Calculated properties

## ordered Ta0.2Nb0.8N (R-3m), at p = 8 GPa
PBE results
density of states within about 0.2 eV of the Fermi level: 0.443 states/eV per atom

## manganese silver zinc nitride (Mn6AgZnN2) (P4/mmm)
PBE results
density of states within about 0.2 eV of the Fermi level: 0.779 states/eV per atom
spin polarisation near the Fermi level: -18.62 %
largest spin moment on one atom: 2.599 μB

## lead mercury tin telluride (Pb2HgSn2Te5) (P4mm), at p = 1 GPa
LDA results
remark: doubtful
density of states within about 0.2 eV of the Fermi level: 0.317 states/eV per atom

## neodymium iron silicide (NdFeSi) (P4/nmm), under biaxial strain of -4.5% in the (001) plane, other dimensions fixed
PBE results
remark: doubtful
density of states within about 0.2 eV of the Fermi level: 1.900 states/eV per atom
spin polarisation near the Fermi level: 58.70 %
largest spin moment on one atom: 3.004 μB
energy relative to the unstrained cell: 59.14 meV/atom
mean in-plane stress, positive in tension: -11.06 GPa